Computed values

## monoclinic Li5IrO4 (C2/m)
r²SCAN results
lattice constant a: 4.705 Å
lattice constant b: 9.244 Å
lattice constant c: 4.709 Å
density: 4.856 g/cm³
mean distance to the nearest neighbour: 1.949 Å
β of the conventional cell: 103.7 °

## orthorhombic Ge2Si2C (Imm2), (100) in-plane biaxial strain of -2.4%
PET-OMat-S (machine-learned potential) results
volume: 16.8 Å³ per atom

## tetragonal B4N2AsSb (P-4m2)
MS-B86bl results
volume: 10.6 Å³ per atom

## CoNiCu (P3m1)
r2SCAN-L results
remark: doubtful: it includes the strain energy of another functional's geometry
formation energy: 0.07 eV per atom

## Ru2Rh2Co (R3m)
BEEF-vdW results
density of states within about 0.2 eV of the Fermi level: 1.247 states/eV per atom
spin polarisation near the Fermi level: -10.33 %
largest spin moment on one atom: 1.620 μB

## trigonal LaHfSbO6 (P312), (11-20) in-plane biaxial strain of +0.5%
GGA-PBEsol results
median energy of the optical transitions: 8.416 eV
energy relative to the unstrained cell: 0.320 meV/atom
mean in-plane stress, positive in tension: 0.927 GPa

## trigonal ordered Si0.5Sn0.5 (P3m1)
r²SCAN results
hole mass (harmonic mean over directions): 0.120 m_e

## orthorhombic MnZnB (Cmmm)
GGA-PBEsol results
formation energy: -0.22 eV per atom